EAM (force field) gives Ta6PdPt (Pm-3) (-1.6% uniaxial strain along [111]) a strain energy of 1.279 meV/atom and a stress along the uniaxial loading direction (positive for tension) of -1.370 GPa. LDA predicts that InAl2N2Sb (P3m1, No. 156) has a DOS within ~0.2 eV of EF of 0.239 states/eV per atom. DD-r2SCANH predicts that Mg2LaTaO6 (R-3) has a theoretical Eg^dir of 6.842 eV. PBEsol gives Pb3Cd2Se5 (R-3m) a formation energy of -0.51 eV/atom. HISS predicts that Ta2Ni2AlIn (P-4m2, No. 115) has a theoretical Eg^dir of 0.341 eV. r2SCAN predicts that Sr3CaZn4O8 (Pm, No. 6) has an electron band mass of 0.34 m₀. HSE06 predicts that Nb2Ti2BiSb (I4mm, No. 107) has a formation energy of -0.18 eV/atom. MVS predicts that gallium mononitride (R3m, No. 160) (at the lattice parameters of AlN) has a theoretical VBM–CBM gap of 3.06 eV. In experiments on unstrained GaN (phase not stated), the band gap is 3.5 eV (direct, at low temperature). HSE06 predicts that CaLa2TiP4 (P2/m) (on the lattice of CaY2TiP4) has a theoretical VBM–CBM gap of 0.00 eV. rVV10 gives C4H12Br6O4Ta2 (P-1, No. 2) (remark: doubtful) a direction-averaged hole mass mh (harmonic mean) of 4.713 m₀. HSE06 predicts that LuSeO3F (P-1, No. 2) has a theoretical Eg^dir of 5.618 eV and a median energy of optical excitations of 10.98 eV. r2SCAN+D3(BJ) gives TaPtS2Se2 (P2/m) (at 2 GPa) a mean atomic volume of 20.1 A^3/atom. SevenNet-0 (machine-learned potential) gives Mg3VNi4 (R-3m, No. 166) a bulk modulus B of 115 GPa. r2SCAN predicts that gamma-elemental nitrogen (remark: doubtful: it includes the strain energy of another functional's geometry) has a ΔE (vs. P63/mmc phase) of -9.14 meV/atom. PBEsol gives ordered Mg0.25Zn0.75Se (C2/m, No. 12) a mean atomic volume of 19.0 A^3/atom. TM predicts that MgAuSb (F-43m, No. 216) (-1% (001) biaxial strain) has a mean atomic volume of 22.0 A^3/atom. r2SCAN predicts that MgV2B6 (P6/mmm, No. 191) has a ρ_calc of 4.315 g/cm^3, a mean nearest-neighbor separation of 1.917 Å, a unit cell dimension a of 5.193 Å, a length of lattice vector c of 3.148 Å and a mean distance d_avg of the 12 nearest atoms from the V site of 2.335 Å. optPBE-vdW predicts that C6H16CoN10O8 (P-1, No. 2) (+1.2% (001) biaxial strain) has a highest spin magnetic moment among all atomic sites of 2.639 Bohr magnetons. r2SCAN predicts that Sn3SeTe2 (C2/c, No. 15) (-2.4% biaxial strain in (001), no Poisson relaxation) has a theoretical VBM–CBM gap of 0.00 eV. PBEsol gives KGeO (I4/mmm) a mean atomic volume of 22.0 A^3/atom. PBEsol gives K3OsS4 (I4/mmm) (on the lattice of Rb3OsS4) a net magnetic moment μ of 0.11 μ_B/atom. LDA predicts that W4SeTe7 (Pm) (+2.4% uniaxial strain along [100]) has a direction-averaged hole mass mh (harmonic mean) of 1.280 m₀. GW (G0W0 from HSE06) gives Rb3ClBr2 (P-3m1) (on the lattice of Cs3ClBr2) a theoretical VBM–CBM gap of 7.19 eV. PBEsol gives gallium orthoniobate (P1, No. 1) a formation energy of -2.39 eV/atom. PET-OMAD-S (machine-learned potential) gives MgAl10O16 (R3m) (-0.8% uniaxial strain along [1-100]) a strain energy of 0.575 meV/atom and a stress along the uniaxial loading direction (positive for tension) of -2.431 GPa. MACE-MPA-0+D3(BJ) (machine-learned potential) gives YBO2Se (Cmc2_1, No. 36) (uniaxial [010] strain of -1.2%) a strain energy of 0.374 meV/atom and a stress along the uniaxial loading direction (positive for tension) of -0.535 GPa. PBEsol predicts that aluminum orthoniobate (P2_12_12, No. 18) has a mean atomic volume of 10.1 A^3/atom. GW (G0W0 from HSE06) predicts that Al3SbO7 (R3m) has a theoretical VBM–CBM gap of 5.02 eV. PET-OMat-S (machine-learned potential) predicts that triiron boride (I-42m, No. 121) has a mean atomic volume of 9.6 A^3/atom. HSE12s gives CaYLi2Ga2 (P-3m1, No. 164) a theoretical VBM–CBM gap of 0.00 eV. rev-vdW-DF2 predicts that 2H-NbS2 (P63/mmc) (+2.25% biaxial strain in the (0001) plane) has a DOS within ~0.2 eV of EF of 0.990 states/eV per atom, a strain energy of 13.09 meV/atom and a mean in-plane normal stress in the tension-positive convention of 4.953 GPa. PET-OMAD-S (machine-learned potential) gives In5AlP4Sb2 (Cm) a formation energy of -0.15 eV/atom.